According to r²SCAN+rVV10+SOC, a barium substitutional on calcium (Ba_Ca) in SnCa2O4 in Pbam (sublattice concentration 1/8) (remark: doubtful: it includes the strain energy of another functional's geometry) has a substitution energy E_sub of 1.64 eV.
According to PET-OMAD-S (machine-learned potential), a thallium substitutional on indium (Tl_In) in Ga2In2Mg7 in C2/m (sublattice concentration 1/6) has a substitution energy E_sub of 0.15 eV.
At the DFT-PBEsol level, a lutetium substitutional on zirconium (Lu_Zr) in ZrPbK2Te4 in P2/m (sublattice concentration 1/4) (remark: doubtful) shows a substitution energy E_sub of -0.71 eV.
At the DFT-HSE06 level, a niobium substitutional on selenium (Nb_Se) in beta-InSe (sublattice concentration 1/16) (remark: doubtful: it includes the strain energy of another functional's geometry) shows a substitution energy E_sub of 5.08 eV.